DFT results

formula & space group & system & method & substitution energy [eV] \\
\hline
ZrAu$_2$Al & Fm-3m & Ti dopant on a Zr site (TiZr), on 1 of 8 sublattice sites & HSE06 & 0.5 \\